TiBiFe2O6 (R3), +2.25% shear strain between [11-20] and [0001]
functional: DFT-PBE
remark: not the ground state
net magnetic moment μ: 0.90 μB/atom

InBiSb4Se6Te3, 2D slab, +1.2% biaxial strain in its plane
functional: PET-MAD-S 1.6 (machine-learned potential)
elastic strain energy: 1.961 meV per atom
average in-plane stress (tensile positive): 0.830 N/m

tetragonal PdNi2Si3 (#99), -2% uniaxial strain along [100]
functional: MACE-MPA-0 (machine-learned potential)
average volume per atom: 12.4 Å3/atom

CO2 (C2221)
functional: DFT-PBEsol
lowest optical-branch frequency at the BZ center (negative for an imaginary mode): -112.5 cm⁻¹
mean clamped-ion dielectric constant: 3.241
long-wavelength index of refraction (isotropic average): 1.800
expt.: CO2 (cubic): refractive index 1.4 (at 589 nm, solid CO2)